Computed values

crystal, case, method, remark, net Ru deposition per ALD cycle at 100 °C [atoms/nm²], net Ru deposition per ALD cycle at 200 °C [atoms/nm²], net Ru deposition per ALD cycle at 300 °C [atoms/nm²], net Ru deposition per ALD cycle at 400 °C [atoms/nm²]
thermal Ru ALD on Ru(0001) using Ru(C6H6)(chd) followed by CH3OH, "doses: 10 Pa for 2 s then 100 Pa for 10 s, with 5 s purges, chd: 1,3-cyclohexadiene", a mean-field microkinetic model on RPBE//rev-vdW-DF2 (worse than guessing on published processes), "this model missed its lab check; the model has no sink for the precursor's carbon, so any that stays limits growth; no growth of Ru; that may be false, as this functional puts deposition too far uphill", 0.00, 0.00, 0.00, 0.00